With PBE+U, we obtain for CoMnP<sub>2</sub>O<sub>8</sub> [P2<sub>1</sub>/m] a ΔE<sub>f</sub> of -2.26 eV per atom.

With PBE+D3(BJ), we obtain for Mg₂AsBr [P3m1, no. 156] a ΔE<sub>f</sub> of -0.81 eV per atom.

Calculations on MgAl<sub>2</sub>ZrO<sub>6</sub> [R32] with DFT (PBE) yield a ΔE<sub>f</sub> of -2.92 eV per atom.

Calculations on ordered Hg<sub>0.25</sub>Zn<sub>0.75</sub>S<sub>0.5</sub>Se<sub>0.5</sub> [Cm] with DFT (PBEsol) yield a ΔE<sub>f</sub> of -0.58 eV per atom.

Calculations on Cr<sub>2</sub>PBr<sub>2</sub>I [Pmm2] with DFT-LDA (remark: doubtful: it includes the strain energy of another functional's geometry) yield a ΔE<sub>f</sub> of -0.46 eV per atom.

Calculations on HfMoNbN<sub>3</sub> [Imm2] with DFT (PBEsol) yield a ΔE<sub>f</sub> of -1.21 eV per atom.

With MACE-MPA-0 (machine-learned potential), we obtain for Sn<sub>3</sub>Se<sub>2</sub>O<sub>4</sub> [C2] a ΔE<sub>f</sub> of -1.01 eV per atom.

Calculations on WIrO<sub>4</sub> [P-42<sub>1</sub>m] with r2SCAN meta-GGA yield a ΔE<sub>f</sub> of -1.49 eV per atom.

Calculations on MgCoTe2 [P-4m2] with revPBE (remark: not the ground state; doubtful) yield a ΔE<sub>f</sub> of -0.20 eV per atom.

With PET-OMat-S (machine-learned potential), we obtain for Ni6Ge2Si [P-6] a ΔE<sub>f</sub> of -0.38 eV per atom.

With DFT (PBE), we obtain for PdPtBiI [P3m1] a ΔE<sub>f</sub> of -0.14 eV per atom.

With DFT (PBE), we obtain for silver aluminum telluride (AgAlTe<sub>2</sub>) [R-3m] a ΔE<sub>f</sub> of -0.21 eV per atom.

Calculations on ScLuAl<sub>2</sub>O<sub>6</sub> [P-3m1] with AM05 (remark: doubtful: it includes the strain energy of another functional's geometry) yield a ΔE<sub>f</sub> of -3.25 eV per atom.

With r2SCAN meta-GGA, we obtain for ordered Na<sub>0.5</sub>Li<sub>0.5</sub>YS<sub>2</sub> [P-1] (P-1 configuration) a ΔE<sub>f</sub> of -2.13 eV per atom.

With DFT (PBEsol), we obtain for Au3NiCu4Sn4 [Amm2] a ΔE<sub>f</sub> of -0.12 eV per atom.

Calculations on ordered In<sub>0.5</sub>Ga<sub>0.5</sub>BN<sub>2</sub> [P3m1] with r2SCAN+rVV10 (remark: doubtful: it includes the strain energy of another functional's geometry) yield a ΔE<sub>f</sub> of -0.31 eV per atom.

Calculations on NaLaZr<sub>2</sub>O<sub>6</sub> [Amm2] with r2SCAN meta-GGA (remark: doubtful) yield a ΔE<sub>f</sub> of -3.49 eV per atom.

With DFT (PBE), we obtain for Cs<sub>2</sub>HgGeBr<sub>6</sub> [P4/mmm] a ΔE<sub>f</sub> of -1.22 eV per atom.

With DFT (PBE), we obtain for LuNi<sub>5</sub>Sn [Pnma] a ΔE<sub>f</sub> of -0.38 eV per atom.

With DFT (PBEsol), we obtain for wurtzite aluminum arsenide a ΔE<sub>f</sub> of -0.43 eV per atom. When AlAs (F-43m) is measured, the formation enthalpy is -27.8 kcal/mol (298 K).

With r2SCAN meta-GGA, we obtain for Ba<sub>2</sub>CaHf<sub>3</sub>O<sub>9</sub> [Cmmm] (remark: doubtful: it includes the strain energy of another functional's geometry) a ΔE<sub>f</sub> of -3.59 eV per atom.

Calculations on Na<sub>2</sub>WTlF<sub>6</sub> [Fm-3m] with PET-MAD-S 1.6 (machine-learned potential) yield a ΔE<sub>f</sub> of -2.07 eV per atom.

Calculations on PdMn<sub>2</sub> [P-3m1] with DFT (PBE) (remark: not the ground state) yield a ΔE<sub>f</sub> of 0.17 eV per atom.

With r2SCAN meta-GGA, we obtain for HfTi3O8 [P2] (remark: doubtful: it includes the strain energy of another functional's geometry) a ΔE<sub>f</sub> of -3.47 eV per atom.